Simulation summary

- NaLi2AcP2 in P-3m1: SCAN strong-absorption onset (α = 10 μm⁻¹) 1.825 eV, reflectance at 589 nm 32.05 %, refractive index at 589 nm 3.440, 589 nm extinction coefficient 0.731, refractive index at 193 nm 1.383, 193 nm extinction coefficient 2.474
- In3Al2PSb4 in C2: PBEsol strong-absorption onset (α = 10 μm⁻¹) 1.567 eV, reflectance at 589 nm 44.14 %, refractive index at 589 nm 4.067, 589 nm extinction coefficient 1.856, refractive index at 193 nm 0.746, 193 nm extinction coefficient 2.151
- Ga2Al4P5As in P3m1, -4.5% biaxial strain parallel to (0001), zero out-of-plane strain: r2SCAN strong-absorption onset (α = 10 μm⁻¹) 3.660 eV, reflectance at 589 nm 26.53 %, refractive index at 589 nm 3.125, 589 nm extinction coefficient 0.000, refractive index at 193 nm 1.907, 193 nm extinction coefficient 3.092
- Mg2Ta2O7 in C2/m, uniaxially strained by -0.5% along [100]: HSE06 strong-absorption onset (α = 10 μm⁻¹) 6.097 eV, reflectance at 589 nm 8.918 %, refractive index at 589 nm 1.851, 589 nm extinction coefficient 0.000, refractive index at 193 nm 2.531, 193 nm extinction coefficient 0.463
- Mg2Ge5ZnO8 in P4mm, P = 2 GPa: TASK strong-absorption onset (α = 10 μm⁻¹) 3.592 eV, reflectance at 589 nm 16.23 %, refractive index at 589 nm 2.349, 589 nm extinction coefficient 0.011, refractive index at 193 nm 2.105, 193 nm extinction coefficient 1.221
- Sn3PbO8 in Pm, ε_biax = +2% in the (001) plane: SCAN+rVV10 strong-absorption onset (α = 10 μm⁻¹) 2.450 eV, reflectance at 589 nm 18.68 %, refractive index at 589 nm 2.471, 589 nm extinction coefficient 0.328, refractive index at 193 nm 1.950, 193 nm extinction coefficient 0.688
- MgBe2S3 in Cc: MS-PBEl strong-absorption onset (α = 10 μm⁻¹) 5.432 eV, reflectance at 589 nm 14.77 %, refractive index at 589 nm 2.248, 589 nm extinction coefficient 0.000, refractive index at 193 nm 3.660, 193 nm extinction coefficient 1.081
- Sb2TeO6 in Ccce: TASK strong-absorption onset (α = 10 μm⁻¹) 2.924 eV, reflectance at 589 nm 17.66 %, refractive index at 589 nm 2.450, 589 nm extinction coefficient 0.000, refractive index at 193 nm 2.650, 193 nm extinction coefficient 1.468